Simulation summary

formula, space group, theory, elastic shear modulus [GPa], elastic modulus (E) [GPa]
Ti3O5, C2/c, r2SCAN+U, 52, 140